Calculated properties

formula & symmetry & system & method & result \\
\hline
half-Heusler HfIrSb & - & temperature: 300, carriers: electrons, doping: 19 & AMSET in r2SCAN with spin-orbit coupling & mobility of electrons at 300 K by AMSET 341 cm²/(V s); Seebeck coefficient with 10¹⁹ electrons per cm³ at 300 K by AMSET -139 μV/K; peak power factor with electrons at 300 K by AMSET 9.8 μW/(cm K²) \\
GeInO₆Sb & P312 & temperature: 300, carriers: electrons, doping: 19 & AMSET in r2SCAN with spin-orbit coupling & mobility of electrons at 300 K by AMSET 195 cm²/(V s); Seebeck coefficient with 10¹⁹ electrons per cm³ at 300 K by AMSET -112 μV/K; peak power factor with electrons at 300 K by AMSET 3.3 μW/(cm K²) \\
sulvanite-type Cu₃Se₄V & - & - & AMSET without the carriers' screening of phonons (r2SCAN's bands fitted to HSE06's, with spin-orbit coupling) & mobility of electrons at 300 K by AMSET 30 cm²/(V s); peak power factor with electrons at 300 K by AMSET 16.3 μW/(cm K²); Seebeck coefficient with 10¹⁹ electrons per cm³ at 300 K by AMSET -490 μV/K; conductivity with 10¹⁹ electrons per cm³ at 300 K by AMSET 21 S/cm; peak figure of merit with electrons at 300 K for an assumed lattice 0.40; mobility of electrons at 300 K by AMSET along the second-best axis 30 cm²/(V s) \\
MgNH & P4/nmm & temperature: 300, carriers: electrons, doping: 19 & AMSET in r2SCAN & mobility of electrons at 300 K by AMSET 375 cm²/(V s); Seebeck coefficient with 10¹⁹ electrons per cm³ at 300 K by AMSET -150 μV/K; peak power factor with electrons at 300 K by AMSET 4.0 μW/(cm K²) \\
Ba₂CdMgTe₄ & Pmc2₁ & temperature: 300, bands: hse06, carriers: electrons, doping: 19 & AMSET (r2SCAN's bands fitted to HSE06's, with spin-orbit coupling) & mobility of electrons at 300 K by AMSET 26 cm²/(V s); mobility of electrons at 300 K by AMSET along the second-best axis 26 cm²/(V s); share of polar phonons in the pure crystal's scattering of electrons at 300 K 100 %; rate at which polar phonons scatter electrons in the pure crystal at 300 K 166.2 per ps; mobility with 10¹⁹ electrons per cm³ at 300 K by AMSET 68 cm²/(V s); conductivity with 10¹⁹ electrons per cm³ at 300 K by AMSET 109 S/cm \\